## NaI3O8 (P-4), Mg on Na's site, site 1c at 0.5 0.5 0
r2SCAN with HSE06 band edges results
transition level (+/-) above E$_v$: 2.71 eV
transition level (+/-) below E$_c$: 1.94 eV

## wurtzite GaN, defect pair of S on the N site and Sc on the Ga site
r2SCAN results
binding energy (S$_{\mathrm{N}}$[+] + Sc$_{\mathrm{Ga}}$[0] → (S$_{\mathrm{N}}$-Sc$_{\mathrm{Ga}}$)[+], > 0 is attractive): 0.04 eV

## LaPtGa$_2$Al$_4$ (P4/mmm, No. 123), (102) surface, Al-terminated, with Ga beneath
r2SCAN results
surface energy: 1.19 J m-2

## Fe$_3$Ni$_2$ (Immm, No. 71), (001) surface, Fe-terminated, with Ni, Fe and Ni beneath
r2SCAN results
outward displacement of the outermost Fe atoms relative to the slab centre: -0.21 angstrom

## Sr$_2$RuO$_5$ (Pnma, No. 62), (101) surface, terminated by 2 O, with Sr, O and Sr$_2$RuO$_3$ beneath, from the bulk band edges
r2SCAN results
electron affinity (EA): 4.03 eV

## MgZnS$_2$ (Pmc2$_1$, No. 26), (010) surface, ZnS-terminated, with MgS beneath, from the bulk band edges
HSE06 results
electron affinity (EA): 3.47 eV

## orthorhombic LaGaO3 (Pnma), (100) surface, ending in O over LaGaO, from the bulk band edges
HSE06 results
ionization potential (IP): 7.32 eV

## CrVO4-type InPO$_4$, O monovacancy, site (0, 0.25, 0.06), multiplicity 8, Wyckoff letter f
r2SCAN with HSE06 band edges results
remark: further charges may be stable
ZPL position for electron capture by a center of charge +1: 2.69 eV
structural relaxation energy after a defect of charge +1 captures an electron: 1.78 eV
mean energy of the phonons coupled to electron capture by a center of charge +1: 61 meV
lower bound to the Huang-Rhys S factor for electron capture at a centre in charge state +1: 29.1
classical electron capture barrier for charge state +1: 0.11 eV
photoluminescence peak energy for radiative recombination of a conduction-band electron with the defect in charge state +1: 0.90 eV